Calculated properties

Q: What does r2SCAN meta-GGA give for orthorhombic Lu(BF4)F2 (space group Pbca, orthorhombic)?
A: The ρ is 4.66 g cm⁻³, the formation energy ΔE_cp relative to the most competing phases is -7 meV/atom and the cohesive energy E_c is 5.70 eV/atom.

Q: What does GGA-PBEsol give for Zr3HgAl (space group Cmmm)?
A: The ρ is 8.24 g cm⁻³ and the Fermi-level density of states is 0.71 per eV per atom.

Task: estimate the r2SCAN+rVV10 result for BaThBr6 (space group Pmma).
Answer: ρ 5.68 g cm⁻³, formation energy ΔE_cp relative to the most competing phases 45 meV/atom and cohesive energy E_c 4.34 eV/atom

Task: estimate the r2SCAN meta-GGA result for monoclinic RbNa2B3O6 (space group C2/c, monoclinic).
Answer: ρ 2.77 g cm⁻³, formation energy ΔE_cp relative to the most competing phases 33 meV/atom and cohesive energy E_c 5.61 eV/atom

Task: estimate the r2SCAN+rVV10 result for cubic Sr2PH (space group Fm-3m, cubic).
Answer: ρ 3.75 g cm⁻³ and cohesive energy E_c 3.39 eV/atom

Q: What does r2SCAN meta-GGA give for orthorhombic RbMoAsO6 (space group Ima2, orthorhombic)?
A: The ρ is 4.81 g cm⁻³, the formation energy ΔE_cp relative to the most competing phases is 21 meV/atom and the cohesive energy E_c is 4.75 eV/atom.

Task: estimate the r2SCAN+rVV10 result for orthorhombic Cs2P3 (space group Fmmm, orthorhombic).
Answer: ρ 3.40 g cm⁻³, formation energy ΔE_cp relative to the most competing phases -59 meV/atom and cohesive energy E_c 3.06 eV/atom

As measured, HfS3 (P21/m) has a density of 5.7 g/cm³.
Task: estimate the r2SCAN+rVV10 result for monoclinic HfS3 (space group P21/m, monoclinic).
Answer: ρ 5.58 g cm⁻³, formation energy ΔE_cp relative to the most competing phases -39 meV/atom and cohesive energy E_c 5.37 eV/atom